First-principles data

Calculations on a Zr_Sc center (next to 3 Al, 4 Cu, 1 Ir and 6 Sc) in Sc₄IrCu₂Al (R-3m) (site fraction 1/16) with r²SCAN yield a lattice parameter along the a axis of 4.623 Å, a lattice constant c of 22.79 Å, an avg. dopant–NN distance (14 neighbors) of 3.042 Å and a relative variation of the volume per atom of 0.131 %.